Calculated properties

Q: What does transition-state theory on optB88-vdW//r2SCAN+rVV10 (no better than guessing on published processes) give for the initial uptake of tetrakis(dimethylamido)hafnium after the inhibitor acetylacetone (enol) (100 Pa; a layer with a one-molecule gap in each cell wherever it stays) on bare C54-TiSi2(001) vs. a-HfO2 (6.7 OH/nm²) (10 Pa precursor partial pressure) (remark: r2SCAN+rVV10 missed its lab check on sticking probabilities; first steps on ideal surfaces, not a film's selectivity; one patch of a glass that a learned potential made; the limits are for a further step that takes 1 s or no time; the slab has a lower form; this approach missed its lab check on selectivity; uptake on HfO2 is rough; uptake on TiSi2(001) may be too low)?
A: The lower-bound log₁₀ uptake-rate ratio, TiSi2(001)/HfO2, at 150 °C is 4.8 and the upper bound on log10(r_TiSi2(001)/r_HfO2) at 150 °C is 15.5.